When ScCp2 adsorbed on Sc/Si-terminated ScSi(010) (axes c < a < b) is calculated with rev-vdW-DF2, the shortest Sc–Si bond length between adsorbate and surface is 2.79 Å, the d_min(Sc_ads-Sc_surf) is 3.53 Å, the shortest C–Sc bond length between adsorbate and surface is 2.58 Å, the shortest H–Sc bond length between adsorbate and surface is 2.18 Å, the longest Sc-C bond length in the adsorbate is 2.55 Å and the longest carbon-carbon bond length in the adsorbate is 1.46 Å.